dinickel silicide (Pnma), vanadium on the Si site, chemical-potential range limited by precipitation of the pure elements or by vacancies forming spontaneously, without other compounds as competing phases by PBEsol on r2SCAN geometries (remark: not checked against measurements) → defect formation energy of dissolved V, Ni-rich chemical potentials, bulk V reference -0.18 eV, defect formation energy of dissolved V, Si-rich chemical potentials, bulk V reference 1.69 eV
titanium monosilicide (Pnma), Nb on the Si site (Nb(Si)), chemical-potential range limited by precipitation of the pure elements or by vacancies forming spontaneously, without other compounds as competing phases by PBEsol on r2SCAN geometries (remark: not checked against measurements) → defect formation energy of dissolved Nb, Ti-rich chemical potentials, bulk Nb reference 1.69 eV, defect formation energy of dissolved Nb, Si-rich chemical potentials, bulk Nb reference 3.40 eV
zirconium disilicide (Cmcm), Hf on the Zr site (Hf(Zr)), chemical-potential range limited by precipitation of the pure elements or by vacancies forming spontaneously, without other compounds as competing phases by optB86b-vdW on r2SCAN geometries (remark: not checked against measurements) → defect formation energy of dissolved Hf, Zr-rich chemical potentials, bulk Hf reference 0.31 eV, defect formation energy of dissolved Hf, Si-rich chemical potentials, bulk Hf reference -1.70 eV
tantalum hemicarbide (P-3m1), Hf on the Ta site (Hf(Ta)), chemical-potential range limited by precipitation of the pure elements or by vacancies forming spontaneously, without other compounds as competing phases by PBEsol on r2SCAN geometries (remark: not checked against measurements) → defect formation energy of dissolved Hf, Ta-rich chemical potentials, bulk Hf reference 0.05 eV, defect formation energy of dissolved Hf, C-rich chemical potentials, bulk Hf reference -0.95 eV
an extra Ag atom in porous organosilicate glass (SiCOH) with two methyl groups to three Si, charge -1, Fermi level at mid-gap, mean over cells' lowest sites by DFT (r2SCAN) (remark: not checked against measurements; the glass is a bond-switching model) → dissolution energy relative to bulk Ag 4.04 eV, solution energy (atomic Ag reference) 1.17 eV
interstitially incorporated Ge in amorphous ZrO2, total cell charge 0, mean over cells of the lowest-energy site by HSE06 on r2SCAN geometries (remark: not checked against measurements; a learned potential made the glass; charge or spin leaves the guest in some cells) → solution energy (atomic Ge reference) -1.19 eV
niobium carbide (Fm-3m), vanadium on the Nb site by RPBE on r2SCAN geometries (remark: not checked against measurements; the ideal crystal is unstable in this method) → solution energy of V relative to bulk V and bulk Nb 0.59 eV
tantalum nitride (P-62m), interstitial Co (Co(i)) by PBEsol on r2SCAN geometries (remark: not checked against measurements; may not be converged with the cell's size) → dissolution energy of Co, referenced to bulk Co 5.37 eV